Simulation summary

At the r²SCAN with half a core hole level, an O atom (neighbours Zn at 1.91 Å (which has 4 O), In at 2.08 Å (6 O), In at 2.13 Å (6 O)) in indium zinc oxide (amorphous, 1 In per 5 Zn) (pristine, quenched model 5, 1 eV broadening, energies calibrated against the measured ZnO peak) (remark: such values missed their lab check; a learned potential made the glass) shows a leading-edge position of the O K-edge XAS at σ_abs = 0.25 Mb of 531.29 eV, an O K-edge XAS centroid (528–548 eV) of 538.45 eV, an E_peak (O K-edge XAS, peak 1 of 2) of 533.2 eV and an energy position of oxygen K-edge XANES peak 2 of 2 of 537.7 eV.

According to B3LYP-D4/C-PCM, the aqueous cleavage of the Si-Si bond of SiH₃-SiH₃ (a cluster model of silicon) by F⁻ (plus 2 explicit H2O, etchant conc. 1 M, proceeding associatively) (remark: this method missed its lab check; rough, as its top isn't a saddle) has a Gibbs free energy increase at 25 °C between the two points that define the ωB97M-V barrier of 97.9 kJ mol⁻¹.

According to r²SCAN+rVV10 in VASP, COS adsorbate on a bare m-ZrO₂(1̄11) slab (undissociated, 0.75 molecules/nm²) (remark: not checked against measurements) has a binding energy to the surface (negative if bound) of -1.41 eV.

According to r2SCAN, a substitutional Cu impurity at the Bi site (Cu_Bi) in Aurivillius-phase strontium bismuth tantalum oxide (Cmc2₁) has a nearest-neighbor Cu-O distance (charge state -2) of 1.98 Å and a distance of the Cu atom from the lattice site, charge -2 of 0.75 Å.

At the rev-vdW-DF2 level, the reaction CCCHC(C)O* → CHCC* + CCO* on Al/Cu-terminated η2-CuAl(001) (axes b < c < a) (remark: this method missed its lab check; the surface itself rearranges; a much lower path may exist) shows a forward barrier Ea,fwd, referenced to the adsorbed reactant of 1.50 eV.

According to harmonic transition-state theory on RPBE//rev-vdW-DF2, the reaction Ni(iPr-dad)2* → Ni(CH3CH(CH3)NCHCHNC(CH3)CH3)(iPr-dad)* + H* on Ni/Si-terminated NiSi(111) precovered with 3.9 I per nm² (1.54 nm² cell, iPr-dad: 1,4-diisopropyl-1,4-diazabutadiene) (remark: may be too fast, as any rise to the separated fragments isn't counted; the reactant is unbound in this method, so this means little) has a log10 of the forward rate constant in s⁻¹ at 200 °C of -6.1, a log10 of the forward rate constant in s⁻¹ at 300 °C of -3.1 and a log10 of the forward rate constant in s⁻¹ at 400 °C of -1.0.

According to HSE06 on r²SCAN geometries, an O atom (bonded to 1 In and 3 Zn; 3.04 Å from the defect) at interstitial H (charge -1; as a hydroxyl; nearest metals Zn at 2.3 Å, Zn at 2.5 Å, In at 2.6 Å, In at 2.6 Å and In at 2.8 Å) in indium zinc oxide (amorphous, 1 In per 2 Zn) (remark: such values missed their lab check; a learned potential made the glass; it may ionize in a larger cell; metals trap two of the electrons, and in HSE06 such forms are almost never as stable as charge +1; includes a lasting rearrangement of the glass) has an electric quadrupole coupling constant C_Q of the O-17 nucleus of -2.06 MHz.

At the RPBE//rev-vdW-DF2 level, dissociation of adsorbed cyclo[CH(SiI)CHCHCHCH] into adsorbed cyclo[CH(Si)CHCHCHCH] and adsorbed I on the Si-terminated ZrSi₂(021) slab (axis convention c < a < b) (remark: not checked against measurements) shows a reaction energy at infinite separation of the adsorbed species of -1.08 eV.

At the ωB97M-V/SMD//B3LYP-D4 with no outer waters level, the aqueous conversion of [NiBr2(H2O)4] (octahedral, triplet) to [NiBr2(H2O)3] (square pyramidal, triplet) (water in the balanced reaction taken as liquid) (remark: not checked against measurements) shows a standard ΔG at 25 °C of 18.4 kJ mol⁻¹.

According to transition-state theory on PBEsol with r²SCAN+rVV10's prefactor, an isolated F adatom on the bare InP(110) surface (remark: the same calculation in r2SCAN+rVV10 missed its lab check on barriers; the prefactor is assumed, and may be tenfold off) has a per-path rate constant for hopping in the lowest-barrier direction at 25 °C of 2.6e+08 s⁻¹, a per-path rate constant for hopping in the lowest-barrier direction at 100 °C of 1.7e+09 s⁻¹, a per-path rate constant for hopping in the lowest-barrier direction at 250 °C of 1.5e+10 s⁻¹ and a per-path rate constant for hopping in the lowest-barrier direction at 400 °C of 4.9e+10 s⁻¹.

At the PBEsol level, the band of the Ru-C stretch of CH2 bonded to C and Ru (mixed with the skeletal bend at CH bonded to two C, Pt and Ru; one mode per cell) at the reacting site after the step Pt(MeCp)Me3 → C9H15Pt* + H* (Pt(MeCp)Me3 dissociates at a C-H bond of the ring's methyl) on bare Ru(0001) (1.0 nm² cell) (remark: such values missed their lab check in r2SCAN+rVV10; the product may have lower forms) shows an ω_harm of 476 1/cm.

At the r2SCAN level, a freestanding nanowire (growth direction [100], diameter 1.49 nm) of Al₃Hf (I4/mmm) (D022, Al₃₀Hf₁₀ per repeat unit, i.e. 40 atoms) (remark: partly reconstructed from the ideal cut; magnetic here, unlike the bulk, perhaps spuriously) shows an average relaxation-induced bond strain with respect to the ideal as-cut geometry of -1.2 % and a largest center-to-center distance between atoms across the nanowire of 14.3 Å.

At the r2SCAN level, an Al vacancy in the interfacial region of pseudomorphic Al₀.₂₅Ga₀.₇₅N on GaN(0001) (6.1 Å inside Al₀.₂₅Ga₀.₇₅N, measured from interface 2 with the N-polar (0001̄) face of GaN, bonded to 4 N) (remark: one site in one model; not converged with the cell's size; the same calculation in HSE06 missed its lab check) shows an ε(-2/-3) − E_VBM, GaN of 1.60 eV.

According to r2SCAN, a substitutional Cd impurity at the C site (Cd_C) in W₂C (tungsten hemicarbide) (P3̄1m) (most favorable crystallographically distinct site) (remark: not checked against measurements) has a Cd impurity formation energy, referenced to bulk Cd and diamond of 7.17 eV.

According to r²SCAN with a full core hole, an O atom (neighbours Ga at 1.94 Å (which has 5 O), Ga at 2.09 Å (6 O), In at 2.22 Å (5 O), In at 2.24 Å (6 O)) in amorphous In-Ga oxide (In:Ga = 1:1) (defect-free, quenched sample 5, 1 eV broadening, energy scale calibrated to ZnO's measured peak) (remark: such values missed their lab check; a learned potential made the glass) has a leading-edge position of the O K-edge XAS at σ_abs = 0.25 Mb of 532.24 eV, an O K-edge XAS centroid (528–548 eV) of 538.45 eV, an E_peak (O K-edge XAS, peak 1 of 2) of 535.8 eV and an energy position of oxygen K-edge XANES peak 2 of 2 of 544.5 eV.

At the harmonic transition-state theory on optB88-vdW//rev-vdW-DF2 level, the reaction Rh(EtCp)(cod)* → Rh(EtCp)* + cod* on Rh(111) precovered with 7.6 O per nm² (1.57 nm² cell, cod: 1,5-cyclooctadiene) (remark: the same calculation in rev-vdW-DF2 missed its lab check on clean surfaces' barriers; the layer has a lower arrangement that the search missed; the search may have missed a lower arrangement of the layer; the path may rise further; only an estimate, as no saddle converged; may be too fast, as any rise to the separated fragments isn't counted) shows a log10 of the reactive uptake coefficient at 300 °C, excluding site blocking by the layer of -1.5.